Computed values

NbMoWSSe₅ [Cm, No. 8]
functional: LDA
remark: doubtful: it includes the strain energy of another functional's geometry
energy of mixing from NbMo2SSe5 and NbW2SSe5 in the Cm structure: -1.989 meV/atom